DFT results

cubic Al [Fm3̄m], foreign Si atom on the (111) crystal face, substitutional Si in the topmost Al layer at the base of a close-packed step (type B, triangular microfacet), Si–Si spacing 8.5 Å along the step, unreconstructed vicinal (332) with 13.1 Å terraces by DFT-PBEsol (remark: converged only to about 0.04 eV) -> change in the work function from the clean surface's 0.02 eV
cubic Cu [Fm3̄m], foreign Mg atom on the (111) crystal face, substitutional Mg in the Cu edge row of a close-packed step (type B, triangular microfacet), Mg–Mg spacing 7.6 Å along the step, unreconstructed vicinal (332) with 11.7 Å terraces by DFT-PBEsol (remark: converged only to about 0.04 eV) -> change in the work function from the clean surface's -0.22 eV